DFT results

With GGA-PBE, we obtain for gamma-TiH [P42/mmc] (+3% biaxial strain in the (001) plane, other dimensions held) an average nearest-neighbor distance of 1.904 Å, a minimum first-shell distance around Ti of 1.904 Å and a d_max from Ti to its first coordination shell of 1.904 Å.

With GGA-PBE, we obtain for Fe2GaSb [P21] (-2.4% biaxial strain in the (001) plane, other dimensions held) an average nearest-neighbor distance of 2.474 Å, a minimum first-shell distance around Sb of 2.494 Å and a d_max from Sb to its first coordination shell of 3.054 Å.

With GGA-PBE, we obtain for RbAgCl2 [P-3m1, no. 164] (in the unit cell of RbAgBr2) an average nearest-neighbor distance of 3.099 Å and a ⟨d⟩ from the Cl site to its 3 NNs of 2.991 Å.

Calculations on La2ScTiO6 [P4/mmm, no. 123] (in the unit cell of La2ScAlO6) with GGA-PBE yield an average nearest-neighbor distance of 2.119 Å and a ⟨d⟩ from the Ti site to its 6 NNs of 1.957 Å.

With GGA-PBEsol, we obtain for GeSi3O8 [P2/m] (-2.4% uniaxial strain along [100], other dimensions held) an average nearest-neighbor distance of 1.783 Å, a minimum first-shell distance around Ge of 1.837 Å and a d_max from Ge to its first coordination shell of 1.897 Å.

Calculations on Li2MgSn [P6_3/mmc, no. 194] (in the unit cell of Li2MgPb) with GGA-PBEsol yield an average nearest-neighbor distance of 2.833 Å and a ⟨d⟩ from the Sn site to its 11 NNs of 3.009 Å.

With GGA-PBE, we obtain for Mn3Co2Ni [P4/mmm, no. 123] ((001) in-plane biaxial strain of +1.6%, no out-of-plane cell relaxation) an average nearest-neighbor distance of 2.515 Å, a minimum first-shell distance around Ni of 2.545 Å and a d_max from Ni to its first coordination shell of 2.545 Å.

With GGA-PBE, we obtain for an atomically thin sheet of W2SnS5Se an average nearest-neighbor distance of 2.458 Å, a vertical distance between the top and bottom atoms of 3.275 Å, a lattice constant a of 3.334 Å, a cell length b of 18.08 Å and a ⟨d⟩ from the Sn site to its 6 NNs of 2.669 Å.

Calculations on Sb4Se3SI4 [Pm, no. 6] (+2% [100] uniaxial strain, lateral dimensions fixed) with PBE+D3(BJ) yield an average nearest-neighbor distance of 2.790 Å, a minimum first-shell distance around Se of 2.639 Å and a d_max from Se to its first coordination shell of 2.807 Å.

With GGA-PBE, we obtain for an atomically thin sheet of NbMoS4 an average nearest-neighbor distance of 2.438 Å, a vertical distance between the top and bottom atoms of 3.155 Å, a lattice constant a of 3.264 Å, a cell length b of 11.33 Å and a ⟨d⟩ from the Nb site to its 6 NNs of 2.469 Å.

Calculations on PbGe [P6_3mc, no. 186] (in the unit cell of SnGe) with GGA-PBEsol yield an average nearest-neighbor distance of 2.644 Å and a ⟨d⟩ from the Pb site to its 4 NNs of 2.646 Å.

With GGA-PBEsol, we obtain for ordered Mg0.5Zn0.5O [R-3m, no. 166] (+2% [0001] uniaxial strain, lateral dimensions fixed) an average nearest-neighbor distance of 2.127 Å, a minimum first-shell distance around Mg of 2.112 Å and a d_max from Mg to its first coordination shell of 2.129 Å.

Calculations on CrMnP2 [P-3m1, no. 164] (in the unit cell of CrMnAs2) with GGA-PBE yield an average nearest-neighbor distance of 2.526 Å and a ⟨d⟩ from the P site to its 6 NNs of 2.527 Å.

Calculations on MgSnO2 [P2_1/m, no. 11] (in the unit cell of CdSnO2) with rev-vdW-DF2 yield an average nearest-neighbor distance of 2.065 Å and a ⟨d⟩ from the Mg site to its 4 NNs of 2.035 Å.

With GGA-PBEsol, we obtain for HfSiC2 [P63mc] (on the lattice of TiSiC2) an average nearest-neighbor distance of 1.877 Å and a ⟨d⟩ from the Hf site to its 4 NNs of 2.042 Å.

Calculations on PtGe [P2_13, no. 198] (in the unit cell of CoGe) with DFT-LDA yield an average nearest-neighbor distance of 2.369 Å and a ⟨d⟩ from the Pt site to its 13 NNs of 2.609 Å.